Calculations on HfTiAs (space group I4/mmm, #139) with r2SCAN meta-GGA yield an ε2 at 0.5 eV excluding the intraband (Drude) term of 46, an ε2 at 0.75 eV excluding the intraband (Drude) term of 30, an ε2 at 1 eV excluding the intraband (Drude) term of 28, an ε2 at 1.25 eV excluding the intraband (Drude) term of 29, an ε2 at 1.5 eV excluding the intraband (Drude) term of 26 and an ε2 at 2 eV excluding the intraband (Drude) term of 18.
Calculations on HfNbMo (space group Amm2, #38) with r2SCAN meta-GGA yield an ε2 at 3 eV excluding the intraband (Drude) term of 21 and an ε2 at 5 eV excluding the intraband (Drude) term of 9.1.
With r2SCAN meta-GGA, we obtain for In2Ga2Sn (space group C2/m) an ε2 at 3 eV excluding the intraband (Drude) term of 10 and an ε2 at 5 eV excluding the intraband (Drude) term of 2.2.
With r2SCAN meta-GGA, we obtain for pentlandite-type Co8RhS8 an ε2 at 3 eV excluding the intraband (Drude) term of 10 and an ε2 at 5 eV excluding the intraband (Drude) term of 1.8.
Calculations on TiRhIrGa (space group F-43m) with r2SCAN meta-GGA yield an ε2 at 0.5 eV excluding the intraband (Drude) term of 42, an ε2 at 0.75 eV excluding the intraband (Drude) term of 32, an ε2 at 1 eV excluding the intraband (Drude) term of 22, an ε2 at 1.25 eV excluding the intraband (Drude) term of 13, an ε2 at 1.5 eV excluding the intraband (Drude) term of 12 and an ε2 at 2 eV excluding the intraband (Drude) term of 22.
With r2SCAN meta-GGA, we obtain for Tm2Cu2In (space group P4/mbm, #127) an ε2 at 0.5 eV excluding the intraband (Drude) term of 53, an ε2 at 0.75 eV excluding the intraband (Drude) term of 30, an ε2 at 1 eV excluding the intraband (Drude) term of 32, an ε2 at 1.25 eV excluding the intraband (Drude) term of 29, an ε2 at 1.5 eV excluding the intraband (Drude) term of 20 and an ε2 at 2 eV excluding the intraband (Drude) term of 15.
Calculations on Nb2Ni9Zn (space group P4/mmm, #123) with r2SCAN meta-GGA yield an ε2 at 0.5 eV excluding the intraband (Drude) term of 15, an ε2 at 0.75 eV excluding the intraband (Drude) term of 39, an ε2 at 1 eV excluding the intraband (Drude) term of 57, an ε2 at 1.25 eV excluding the intraband (Drude) term of 67, an ε2 at 1.5 eV excluding the intraband (Drude) term of 51 and an ε2 at 2 eV excluding the intraband (Drude) term of 40.
With r2SCAN meta-GGA, we obtain for La2AgSn (space group Fm-3m, #225) an ε2 at 3 eV excluding the intraband (Drude) term of 12 and an ε2 at 5 eV excluding the intraband (Drude) term of 8.3.
Calculations on La2Cu2Ge3 (space group Cmcm, #63) with r2SCAN meta-GGA yield an ε2 at 0.5 eV excluding the intraband (Drude) term of 43, an ε2 at 0.75 eV excluding the intraband (Drude) term of 29, an ε2 at 1 eV excluding the intraband (Drude) term of 20, an ε2 at 1.25 eV excluding the intraband (Drude) term of 20, an ε2 at 1.5 eV excluding the intraband (Drude) term of 21 and an ε2 at 2 eV excluding the intraband (Drude) term of 24.
With r2SCAN meta-GGA, we obtain for Zr8Sb (space group I4/mmm, #139) an ε2 at 0.5 eV excluding the intraband (Drude) term of 112, an ε2 at 0.75 eV excluding the intraband (Drude) term of 75, an ε2 at 1 eV excluding the intraband (Drude) term of 59, an ε2 at 1.25 eV excluding the intraband (Drude) term of 34, an ε2 at 1.5 eV excluding the intraband (Drude) term of 28 and an ε2 at 2 eV excluding the intraband (Drude) term of 21.
With r2SCAN meta-GGA, we obtain for HfCo4Ir (space group F-43m) an ε2 at 3 eV excluding the intraband (Drude) term of 22 and an ε2 at 5 eV excluding the intraband (Drude) term of 7.5.
Calculations on BaNiGa (space group P2_1/c, #14) with r2SCAN meta-GGA yield an ε2 at 3 eV excluding the intraband (Drude) term of 8.7 and an ε2 at 5 eV excluding the intraband (Drude) term of 4.5.
With r2SCAN+rVV10, we obtain for Ba2Pd4Bi3Sb (space group P-4m2, #115) an ε2 at 3 eV excluding the intraband (Drude) term of 9.3 and an ε2 at 5 eV excluding the intraband (Drude) term of 7.4.
With r2SCAN meta-GGA, we obtain for Mg3PtZn (space group Pmmn, #59) an ε2 at 3 eV excluding the intraband (Drude) term of 6.7 and an ε2 at 5 eV excluding the intraband (Drude) term of 3.2.
With r2SCAN meta-GGA, we obtain for Ni2RhCu5 (space group Pbam, #55) an ε2 at 0.5 eV excluding the intraband (Drude) term of 119, an ε2 at 0.75 eV excluding the intraband (Drude) term of 99, an ε2 at 1 eV excluding the intraband (Drude) term of 67, an ε2 at 1.25 eV excluding the intraband (Drude) term of 38, an ε2 at 1.5 eV excluding the intraband (Drude) term of 27 and an ε2 at 2 eV excluding the intraband (Drude) term of 20.
Calculations on CuTe (space group P-3m1) with r2SCAN+rVV10 yield an ε2 at 0.5 eV excluding the intraband (Drude) term of 18, an ε2 at 0.75 eV excluding the intraband (Drude) term of 26, an ε2 at 1 eV excluding the intraband (Drude) term of 18, an ε2 at 1.25 eV excluding the intraband (Drude) term of 15, an ε2 at 1.5 eV excluding the intraband (Drude) term of 11 and an ε2 at 2 eV excluding the intraband (Drude) term of 3.9.
With r2SCAN meta-GGA, we obtain for Cu3P (space group P-3m1) an ε2 at 3 eV excluding the intraband (Drude) term of 12 and an ε2 at 5 eV excluding the intraband (Drude) term of 7.4.
With r2SCAN meta-GGA, we obtain for MnFeAs (space group P-62m, #189) an ε2 at 0.5 eV excluding the intraband (Drude) term of 65, an ε2 at 0.75 eV excluding the intraband (Drude) term of 49, an ε2 at 1 eV excluding the intraband (Drude) term of 35, an ε2 at 1.25 eV excluding the intraband (Drude) term of 26, an ε2 at 1.5 eV excluding the intraband (Drude) term of 23 and an ε2 at 2 eV excluding the intraband (Drude) term of 17.
Calculations on Zr2NiSi3 (space group Fmmm, #69) with r2SCAN meta-GGA yield an ε2 at 0.5 eV excluding the intraband (Drude) term of 59, an ε2 at 0.75 eV excluding the intraband (Drude) term of 42, an ε2 at 1 eV excluding the intraband (Drude) term of 36, an ε2 at 1.25 eV excluding the intraband (Drude) term of 28, an ε2 at 1.5 eV excluding the intraband (Drude) term of 22 and an ε2 at 2 eV excluding the intraband (Drude) term of 22.
With r2SCAN meta-GGA, we obtain for YNbSi (space group I4/mmm, #139) an ε2 at 3 eV excluding the intraband (Drude) term of 13 and an ε2 at 5 eV excluding the intraband (Drude) term of 7.2.
With r2SCAN meta-GGA, we obtain for CoZnSb (space group F-43m, #216) an ε2 at 3 eV excluding the intraband (Drude) term of 17 and an ε2 at 5 eV excluding the intraband (Drude) term of 10.
Calculations on YSc3Pd4 (space group P4/mmm, #123) with r2SCAN meta-GGA yield an ε2 at 3 eV excluding the intraband (Drude) term of 4.0 and an ε2 at 5 eV excluding the intraband (Drude) term of 12.
With r2SCAN meta-GGA, we obtain for Y3Ni2PdAl3 (space group P-62m, #189) an ε2 at 0.5 eV excluding the intraband (Drude) term of 50, an ε2 at 0.75 eV excluding the intraband (Drude) term of 39, an ε2 at 1 eV excluding the intraband (Drude) term of 33, an ε2 at 1.25 eV excluding the intraband (Drude) term of 20, an ε2 at 1.5 eV excluding the intraband (Drude) term of 13 and an ε2 at 2 eV excluding the intraband (Drude) term of 18.
Calculations on Tb2Ni2In (space group P4/mbm, #127) with r2SCAN meta-GGA yield an ε2 at 3 eV excluding the intraband (Drude) term of 11 and an ε2 at 5 eV excluding the intraband (Drude) term of 6.7.